First-principles data

Formula	Case	Theory	Remark	¹⁷O quadrupole coupling constant (C_Q) [MHz]
amorphous InGaZnO4	O atom (bonded to 1 In and 3 Zn; 2.74 Å from the defect) at interstitial H (charge -1; as H on metal; nearest metals In at 1.9 Å, In at 2.0 Å, Zn at 3.3 Å, Zn at 3.3 Å and Ga at 3.3 Å)	LAK on r²SCAN geometries	such values missed their lab check; a learned potential made the glass; usually not the lowest form at this charge	1.63